First-principles data

Crystal  Symmetry  Case  Theory  Remark  Electron work function [eV]
TiNbNi₂Zn₂  -  slab cut parallel to the (101̄0) plane, around 15 angstroms thick, outermost nickel swapped out for platinum  DFT (r2SCAN)  -  5.0
CrSb₃S₈  R3̄m  ultrathin sheet, 1L  DFT (r2SCAN)  -  5.5
ordered Hf₀.₅Zr₀.₅B₂  P6/mmm  (112̄0) surface, t_film = 6.3 Å  BEEF-vdW  -  4.4
HfPd₃  R3̄m  (0001) surface, t_film = 18.3 Å  TM  doubtful  4.9
RbSmC2O6  C2/c  (001) surface, 10.0 Å film  DFT-PBEsol  -  5.4
Hf₄Se  I4̄2d  (100) surface, t_film = 16.5 Å  hybrid DFT (HSE06)  -  3.1
Ca₅ZnIn₄  -  slab cut parallel to the (110) plane, thickness ≈ 8 Å  DFT-PBEsol  -  3.5
V₄InC₂Sb  P6̄m2  (112̄0) surface, t_film = 4.6 Å  DFT-PBEsol  -  4.2